Simulation summary

Q: What does B2GP-PLYP-D3(BJ)//ωB97X-D3(BJ) give for the gas-phase dissociative electron attachment e⁻ + ZnCl(NEtMe) → ZnCl + NEtMe⁻ (remark: not checked against measurements)?
A: The minimum energy thermochemically required for the reaction at 0 K is 2.34 eV.

Q: What does r2SCAN-D4//ωB97X-D3(BJ) give for the gas-phase dissociative electron attachment e⁻ + MoCl4(PMe3)2 → MoCl3(PMe3)2 + Cl⁻ (remark: not checked against measurements)?
A: The minimum energy thermochemically required for the reaction at 0 K is -0.22 eV.

Q: What does B2GP-PLYP-D3(BJ)//ωB97X-D3(BJ) give for the gas-phase dissociative ionization e⁻ + Mg(thd) → Mg + thd⁺ (rearranged) + 2 e⁻ (thd: 2,2,6,6-tetramethyl-3,5-heptanedionato) (remark: not checked against measurements)?
A: The minimum energy thermochemically required for the reaction at 0 K is 9.51 eV.

Task: estimate the r2SCAN-D4//ωB97X-D3(BJ) result for the gas-phase EI fragmentation pathway SiF3(O2CH) + e⁻ → [SiF3]⁺ + O2CH + 2e⁻ (remark: not checked against measurements).
Answer: minimum energy thermochemically required for the reaction at 0 K 14.23 eV

Task: estimate the r2SCAN-D4//ωB97X-D3(BJ) result for the gas-phase dissociative electron attachment e⁻ + Si(OMe)3(OiPr) → Si(OMe)3 + OiPr⁻ (remark: not checked against measurements).
Answer: minimum energy thermochemically required for the reaction at 0 K 3.39 eV

Task: estimate the PBE0-D3(BJ)//ωB97X-D3(BJ) result for the gas-phase dissociative electron attachment e⁻ + RuCpMe(CO)2 → RuCp(CO)2⁻ + CH3 (remark: not checked against measurements).
Answer: minimum energy thermochemically required for the reaction at 0 K 0.49 eV

Q: What does PBE0-D3(BJ)//ωB97X-D3(BJ) give for the gas-phase ion-pair formation e⁻ + EtCHO → CH2CHO⁻ + CH3⁺ + e⁻ (parent molecule: propanal) (remark: not checked against measurements)?
A: The minimum energy thermochemically required for the reaction at 0 K is 11.71 eV.

Q: What does PBE0-D3(BJ)//ωB97X-D3(BJ) give for the gas-phase ion-pair formation e⁻ + acnac → CH3C(O)CHC(CH3)N⁺ (rearranged) + CH3⁻ + e⁻ (parent molecule: the neutral radical of the 4-methylamino-3-penten-2-onato ligand) (remark: not checked against measurements)?
A: The minimum energy thermochemically required for the reaction at 0 K is 8.77 eV.

Task: estimate the PBE0-D3(BJ)//ωB97X-D3(BJ) result for the gas-phase dissociative electron attachment e⁻ + ZrCp(NH2)3 → Zr(NH2)3⁻ + Cp (remark: not checked against measurements).
Answer: minimum energy thermochemically required for the reaction at 0 K 3.96 eV

Task: estimate the r2SCAN-D4//ωB97X-D3(BJ) result for the gas-phase dissociative electron attachment e⁻ + EtPO3H2 → CH2P(O)(OH)2⁻ + CH3 (parent molecule: ethylphosphonic acid) (remark: not checked against measurements).
Answer: minimum energy thermochemically required for the reaction at 0 K 1.82 eV

Q: What does B2GP-PLYP-D3(BJ)//ωB97X-D3(BJ) give for the Br-loss channel forming Pt(CO)2⁻ in DEA to gaseous PtBr(CO)2 (remark: not checked against measurements)?
A: The minimum energy thermochemically required for the reaction at 0 K is 0.63 eV.

Q: What does ωB97M-V//ωB97X-D3(BJ) give for the gas-phase dissociative ionization e⁻ + tBuBr → tBu⁺ + Br + 2 e⁻ (parent molecule: tert-butyl bromide)?
A: The minimum energy thermochemically required for the reaction at 0 K is 9.51 eV.

Q: What does B2GP-PLYP-D3(BJ)//ωB97X-D3(BJ) give for the gas-phase dissociative electron attachment e⁻ + InCl3(py) → InCl2(py)⁻ (as loosely held pieces) + Cl (py: pyridine) (remark: not checked against measurements)?
A: The minimum energy thermochemically required for the reaction at 0 K is 1.30 eV.

Q: What does PBE0-D3(BJ)//ωB97X-D3(BJ) give for the gas-phase dissociative electron attachment e⁻ + n-C5H12 → CH3CHCH2CH2CH3 + H⁻ (parent molecule: pentane) (remark: not checked against measurements)?
A: The minimum energy thermochemically required for the reaction at 0 K is 3.41 eV.

Q: What does B2GP-PLYP-D3(BJ)//ωB97X-D3(BJ) give for the gas-phase dissociative ionization e⁻ + Ta(NEt)Cl3 → Ta(NEt)Cl2 + Cl⁺ + 2 e⁻ (remark: not checked against measurements)?
A: The minimum energy thermochemically required for the reaction at 0 K is 17.88 eV.

Q: What does B2GP-PLYP-D3(BJ)//ωB97X-D3(BJ) give for the gas-phase dissociative ionization e⁻ + Sn(OtBu) → Sn⁺ + OtBu + 2 e⁻ (remark: not checked against measurements)?
A: The minimum energy thermochemically required for the reaction at 0 K is 10.41 eV.

Q: What does B2GP-PLYP-D3(BJ)//ωB97X-D3(BJ) give for the gas-phase dissociative electron attachment e⁻ + In(SiH3) → In + SiH3⁻ (remark: not checked against measurements)?
A: The minimum energy thermochemically required for the reaction at 0 K is 0.82 eV.

Task: estimate the ωB97M-V//ωB97X-D3(BJ) result for the gas-phase dissociative electron attachment e⁻ + Mg(OEt)2 → Mg(OEt) + OEt⁻ (remark: not checked against measurements).
Answer: minimum energy thermochemically required for the reaction at 0 K 2.48 eV

Task: estimate the PBE0-D3(BJ)//ωB97X-D3(BJ) result for the gas-phase dissociative electron attachment e⁻ + Cu(nacnac)(CO) → Cu(CO) + nacnac⁻ (nacnac: N,N'-dimethyl-2,4-pentanediiminato) (remark: not checked against measurements).
Answer: minimum energy thermochemically required for the reaction at 0 K 2.66 eV

Q: What does CCSD(T)//ωB97X-D3(BJ) give for the gas-phase dissociative electron attachment e⁻ + CH2FBr → CH2Br⁻ + F (remark: not checked against measurements)?
A: The minimum energy thermochemically required for the reaction at 0 K is 3.74 eV.

Q: What does r2SCAN-D4//ωB97X-D3(BJ) give for the gas-phase ion-pair formation e⁻ + Sb(SiMe3)3 → Sb(SiMe3)2⁻ + SiMe3⁺ + e⁻ (remark: not checked against measurements)?
A: The minimum energy thermochemically required for the reaction at 0 K is 7.15 eV.

Task: estimate the PBE0-D3(BJ)//ωB97X-D3(BJ) result for gas-phase dissociative ionisation to a cation made up of loosely bound fragments (GeH2(OH2) + e⁻ → GeH2⁺ + H2O + 2e⁻) (remark: not checked against measurements).
Answer: minimum energy thermochemically required for the reaction at 0 K 9.32 eV

Q: What does CCSD(T)//ωB97X-D3(BJ) give for the gas-phase dissociative electron attachment e⁻ + triazole → C2H2N3⁻ (SMILES C1=NC=N[N]1) + H (parent molecule: 1,2,4-triazole) (remark: not checked against measurements)?
A: The minimum energy thermochemically required for the reaction at 0 K is 1.24 eV.

Task: estimate the ωB97M-V//ωB97X-D3(BJ) result for the gas-phase dissociative ionization e⁻ + GeH2(SMe2) → GeH2 + Me2S⁺ + 2 e⁻ (remark: not checked against measurements).
Answer: minimum energy thermochemically required for the reaction at 0 K 9.50 eV

Q: What does PBE0-D3(BJ)//ωB97X-D3(BJ) give for the gas-phase dissociative ionization e⁻ + HNEt2 → NHEt⁺ (rearranged) + C2H5 + 2 e⁻ (parent molecule: diethylamine)?
A: The minimum energy thermochemically required for the reaction at 0 K is 8.70 eV.

Q: What does B2GP-PLYP-D3(BJ)//ωB97X-D3(BJ) give for the gas-phase dissociative ionization e⁻ + W(NH3) → W + NH3⁺ + 2 e⁻ (remark: not checked against measurements; a ground state's spin is unsure)?
A: The minimum energy thermochemically required for the reaction at 0 K is 11.25 eV.

Task: estimate the CCSD(T)//ωB97X-D3(BJ) result for the gas-phase ion-pair formation e⁻ + SiF3(OSiH3) → SiF2(OSiH3)⁺ + F⁻ + e⁻ (remark: not checked against measurements).
Answer: minimum energy thermochemically required for the reaction at 0 K 11.61 eV

Task: estimate the r2SCAN-D4//ωB97X-D3(BJ) result for the gas-phase dissociative ionization e⁻ + Hdmap → dmap + H⁺ + 2 e⁻ (parent molecule: 1-dimethylamino-2-propanol, dmap: 1-dimethylamino-2-propoxyl radical).
Answer: minimum energy thermochemically required for the reaction at 0 K 17.64 eV

Task: estimate the B2GP-PLYP-D3(BJ)//ωB97X-D3(BJ) result for the appearance of O⁺ from gaseous PO2Cl under electron impact (co-products: POCl + 2 e⁻) (remark: not checked against measurements).
Answer: minimum energy thermochemically required for the reaction at 0 K 18.46 eV

Task: estimate the r2SCAN-D4//ωB97X-D3(BJ) result for the gas-phase dissociative ionization e⁻ + AlH(SiMe3) → Al(SiMe3) + H⁺ + 2 e⁻ (remark: not checked against measurements).
Answer: minimum energy thermochemically required for the reaction at 0 K 16.19 eV

Task: estimate the ωB97M-V//ωB97X-D3(BJ) result for the Cl-loss channel forming GaO⁻ in DEA to gaseous GaOCl (remark: not checked against measurements).
Answer: minimum energy thermochemically required for the reaction at 0 K 1.10 eV

Task: estimate the r2SCAN-D4//ωB97X-D3(BJ) result for the gas-phase ion-pair formation e⁻ + C2H3F → CHF=CH⁺ (rearranged) + H⁻ + e⁻ (parent molecule: fluoroethylene) (remark: not checked against measurements).
Answer: minimum energy thermochemically required for the reaction at 0 K 12.73 eV